Simulation summary

Task: estimate the CCSD(T)//ωB97X-D3(BJ) result for non-resonant production of the fragment ion pair Mo⁺ + OH⁻ by electron impact on gaseous Mo(OH) (remark: not checked against measurements).
Answer: thermochemical threshold at 0 K 8.89 eV

Task: estimate the r²SCAN-D4//ωB97X-D3(BJ) result for fragmentation of a free AuCl molecule into atomic gold and the Cl⁻ anion upon electron capture (remark: not checked against measurements).
Answer: thermochemical threshold at 0 K -0.52 eV